1. cluster of 4 rhenium atoms on an octahedrally coordinated (1T) PtSe<sub>2</sub> monolayer, lowest-energy 2D structure, lying flat: r²SCAN+rVV10 smallest Re-Re separation within the cluster 2.30 Å, shortest distance to a surface Se atom 2.44 Å, Q<sub>Bader</sub> of the cluster 0.86 e, μ<sub>spin</sub>(cluster), Hirshfeld 2.7 Bohr magnetons, adhesion energy from a single-point free-cluster reference at the supported geometry (positive if bound) 4.95 eV
2. cluster of 5 Re atoms on the clean β-Si<sub>3</sub>N<sub>4</sub>(0001) surface, energetically preferred 3D or upright adsorption geometry: r²SCAN+rVV10 (remark: the surface is metastable, as it has a lower form) smallest Re-Re separation within the cluster 2.21 Å, shortest distance to a surface N atom 1.94 Å, Q<sub>Bader</sub> of the cluster 1.63 e, μ<sub>spin</sub>(cluster), Hirshfeld 2.9 Bohr magnetons, adhesion energy from a single-point free-cluster reference at the supported geometry (positive if bound) 17.30 eV
3. Re_3 cluster adsorbed on Ta(110), lowest-energy 2D structure, lying flat: r²SCAN+rVV10 smallest Re-Re separation within the cluster 2.55 Å, shortest distance to a surface Ta atom 2.42 Å, Q<sub>Bader</sub> of the cluster -2.19 e, μ<sub>spin</sub>(cluster), Hirshfeld 0.0 Bohr magnetons, adhesion energy from a single-point free-cluster reference at the supported geometry (positive if bound) 16.60 eV
4. a 3-atom Re cluster on bare monoclinic HfO2(-111), lowest heaped or upright form: r²SCAN+rVV10 smallest Re-Re separation within the cluster 2.27 Å, shortest distance to a surface O atom 2.11 Å, Q<sub>Bader</sub> of the cluster 0.39 e, μ<sub>spin</sub>(cluster), Hirshfeld 0.9 Bohr magnetons, adhesion energy from a single-point free-cluster reference at the supported geometry (positive if bound) 6.51 eV
5. Re_6 on clean W-terminated WC(0001), lowest-energy 2D structure, lying flat: r²SCAN+rVV10 smallest Re-Re separation within the cluster 2.45 Å, shortest distance to a surface W atom 2.47 Å, Q<sub>Bader</sub> of the cluster -2.12 e, μ<sub>spin</sub>(cluster), Hirshfeld 0.0 Bohr magnetons, adhesion energy from a single-point free-cluster reference at the supported geometry (positive if bound) 24.19 eV